{"formula": "Al3N7Sc4", "sg": "R-3m", "case": "substitutional Zn on the Al site (ZnAl) (site 2 of 2), 16.7% Zn", "xc": "DFT-r2SCAN", "remark": "doubtful: the moment doesn't fit the electron count, so bands are partly filled on this k-mesh", "total spin magnetic moment of the cell [μB]": 0.888, "highest spin magnetic moment among all atomic sites [μB]": 0.346}
{"formula": "NaO", "sg": "P31m", "case": "substitutional P on the O site (PO) (site 1 of 2), 1 in 18", "xc": "mBJ", "total spin magnetic moment of the cell [μB]": 1, "highest spin magnetic moment among all atomic sites [μB]": 0.366}
{"formula": "PbF2", "sg": "Immm", "case": "Cu substituting for Pb, under +1.6% of biaxial strain in the (110) plane, 1 in 8", "xc": "DFT-r2SCAN", "remark": "doubtful", "total spin magnetic moment of the cell [μB]": 1}
{"formula": "ordered In0.25Ga0.75N", "sg": "P3m1", "case": "neutral Ga vacancy defect (VGa) (site 3 of 3), 32-atom cell", "xc": "DFT-r2SCAN", "total spin magnetic moment of the cell [μB]": 3.001, "highest spin magnetic moment among all atomic sites [μB]": 0.574}
{"formula": "BiLi2NbO6", "sg": "R3", "case": "substitutional Hf on the Nb site (HfNb), 1 in 4", "xc": "LDA+U", "total spin magnetic moment of the cell [μB]": 0.963, "highest spin magnetic moment among all atomic sites [μB]": 0.093}
{"formula": "InAl5P6", "sg": "P3m1", "case": "neutral P vacancy (site 2 of 6), 48-atom cell", "xc": "DFT-r2SCAN", "remark": "doubtful: the moment doesn't fit the electron count, so bands are partly filled on this k-mesh", "total spin magnetic moment of the cell [μB]": 0.778, "highest spin magnetic moment among all atomic sites [μB]": 0.056}
{"formula": "ordered In0.5Ga0.5AlO3", "sg": "Cm", "case": "substitutional Cd on the In site (CdIn), 25% Cd", "xc": "r2SCAN+D4", "total spin magnetic moment of the cell [μB]": 1, "highest spin magnetic moment among all atomic sites [μB]": 0.135}
{"formula": "O5Ta2", "sg": "Cmmm", "case": "substitutional P on the O site (PO) (site 1 of 3), 10% P", "xc": "vdW-DF-cx", "remark": "doubtful", "total spin magnetic moment of the cell [μB]": 0.000, "highest spin magnetic moment among all atomic sites [μB]": 0.000}
{"formula": "Cr2S3", "sg": "R-3", "case": "neutral Cr self-interstitial (Cr_i), 30-atom cell", "xc": "r2SCAN+rVV10", "total spin magnetic moment of the cell [μB]": 3.903, "highest spin magnetic moment among all atomic sites [μB]": 2.788}
{"formula": "Al3As2P", "sg": "Cc", "case": "neutral P vacancy defect (VP), 36-atom cell", "xc": "HSEsol", "remark": "doubtful", "total spin magnetic moment of the cell [μB]": 0.500, "highest spin magnetic moment among all atomic sites [μB]": 0.030}
{"formula": "S2Se2VW", "sg": "P3m1", "case": "neutral W vacancy defect (Va_W), 24-atom cell", "xc": "HSEsol", "total spin magnetic moment of the cell [μB]": 2.668, "highest spin magnetic moment among all atomic sites [μB]": 1.005}
{"formula": "AlO3Sc", "sg": "R3c", "case": "substitutional Pb on the Al site (PbAl), 25% Pb", "xc": "DFT-PBEsol", "total spin magnetic moment of the cell [μB]": 1, "highest spin magnetic moment among all atomic sites [μB]": 0.146}